Computed values

At the PBEsol level, Ar at the Σ17 (410)[001] symmetric tilt grain boundary in fcc Cu (one solute atom per 0.79 nm²) (remark: only its sign in r2SCAN was checked against measurements) shows a Rice-Wang embrittlement energy per solute atom, signed negative for embrittlers and positive for cohesion enhancers, solute at its lowest-energy site on either fracture surface of -3.95 eV.

At the r2SCAN level, Ar at the Mo Σ3 (112) symmetric tilt GB with [1-10] tilt axis (bcc) (Γ = 1/0.73 atoms/nm²) (remark: only its sign was checked against measurements) shows an effect of solute on work of separation, per solute atom, Rice-Wang (positive = cohesion-enhancing, negative = embrittling), without solute rearrangement to other surface sites of -7.04 eV and a solute-induced change in work of separation, without solute migration to a more stable surface site of -1.55 J/m^2.

At the PBEsol level, Pb segregated to the coincidence interface between Mo(001) and TiN(001) (1 solute per 0.79 nm², 8:9 surface unit cell match, twist angle 45°, TiN strain -0.7% and -0.7%) (remark: the same calculation in r2SCAN missed its lab check; an idealized interface, with no sites tried inside the TiN) shows a ΔW_sep per solute atom (Rice-Wang), solute on the TiN fracture surface, negative for embrittlement of 0.38 eV.